DFT results

SrZrO3 (space group P4/mbm); DFT-r2SCAN; magnetic moment: 0.00 μB per atom
YScSe$_3$ (space group P2/m, No. 10); r²SCAN+rVV10; magnetic moment: 0.00 μB per atom
Y(BH4)H2 (space group P-3); DFT-PBE; magnetic moment: 0.00 μB per atom
SrAu$_2$O$_4$ (space group I4$_1$/a, No. 88); DFT-PBE; magnetic moment: 0.00 μB per atom
ZnTe (space group F-43m); HSEsol; magnetic moment: 0.00 μB per atom
SmZnSb2 (space group P4/nmm); DFT-r2SCAN (remark: 4f moments left out); magnetic moment: 0.00 μB per atom
Eu$_2$CrO$_4$ (space group I4/mmm, No. 139); DFT-r2SCAN; magnetic moment: 0.00 μB per atom
Cs$_2$CaPdCl$_6$ (space group I4/mmm, No. 139); DFT-PBE; magnetic moment: 0.00 μB per atom
Zr$_2$TiO$_3$ (space group P$\bar{6}$, No. 174); DFT-r2SCAN; magnetic moment: 0.00 μB per atom
sodium lanthanum oxide (space group Pnma, No. 62); DFT-r2SCAN; magnetic moment: 0.00 μB per atom
AgAuP$_2$O$_6$ (space group C2, No. 5); DFT-PBE; magnetic moment: 0.00 μB per atom
antiperovskite Mn$_3$IrN; DFT-r2SCAN; magnetic moment: 0.00 μB per atom
Eu$_2$CoH$_6$Cl (space group R$\bar{3}$m, No. 166); DFT-r2SCAN; magnetic moment: 1.40 μB per atom
Li2MnTeO6 (space group P-31c); DFT-PBE; magnetic moment: 0.00 μB per atom
Zr$_5$Ni$_4$Al (space group P4/m, No. 83); DFT-r2SCAN; magnetic moment: 0.00 μB per atom
CsCrF4 (space group C2/c); r²SCAN+U; magnetic moment: 0.50 μB per atom
Cs7Th6Cl31 (space group R-3); DFT-r2SCAN; magnetic moment: 0.00 μB per atom
Ba2Pb2BiO8 (space group C2/m); DFT-r2SCAN; magnetic moment: 0.00 μB per atom
CsRbS (space group P4/nmm, No. 129); DFT-r2SCAN; magnetic moment: 0.00 μB per atom
CdZn4Te5 (space group I-4); HSEsol; magnetic moment: 0.00 μB per atom
Na$_3$AgCu$_2$O$_6$ (space group Pmmm, No. 47); r²SCAN+rVV10; magnetic moment: 0.00 μB per atom
Nb2Te2I3Cl3 (space group P-1); r²SCAN+D4; magnetic moment: 0.00 μB per atom
V2FeB7 (space group R-3m); DFT-PBE; magnetic moment: 0.00 μB per atom
RbCuCoF$_7$ (space group P2$_1$, No. 4); r²SCAN+U; magnetic moment: 0.20 μB per atom